Calculated properties

monoclinic Mn2Pd3Ag4Au2 (C2/m); WC; total magnetic moment per atom: 0.8 μ_B/atom
monoclinic Pd3Ag2Sn (P2/m), Pt-for-Pd substitution (next to 6 Ag, 4 Pd and 2 Sn), 1 of 12 replaced; r2SCAN; lattice parameter a: 4.725 Å; unit-cell edge length b: 5.993 Å; unit-cell edge length c: 7.143 Å; avg. dopant–NN distance (12 neighbors): 2.863 Å; relative change in volume per atom: 0.128 %
trigonal NaLiSiH6 (P312), neutral H vacancy defect, supercell size: 72 atoms; MS0; calculated widest DOS gap near the Fermi level EF: 2.247 eV; calculated E_gap (HOMO-LUMO): 0.690 eV
triclinic InGa5Sb6 (P1), neutral Sb vacancy defect (site 2 of 6), 24-site supercell, all Δμ = 0 relative to the elemental phases; HSE06 (remark: doubtful: it includes the strain energy of another functional's geometry); defect formation energy: 2.7 eV
Y2PtIn (P4/mmm), (110) surface, 10.0 Å film; optB88-vdW; electron work function: 3.0 eV
tetragonal Y8Si5As (I-4), neutral Y vacancy defect (site 2 of 2), 28-site supercell, all Δμ = 0 relative to the elemental phases; GAM (remark: doubtful: it includes the strain energy of another functional's geometry); defect formation energy: 3.2 eV
monoclinic CaPSe3 (P21/c), (100) facet, 11.3 Å thin film; vdW-DF2; calculated energy band gap: 2.0 eV
monoclinic Co3PdNi6 (P21/m); PBEsol; lowest zone-center optical phonon frequency (negative if imaginary): 113.1 cm^-1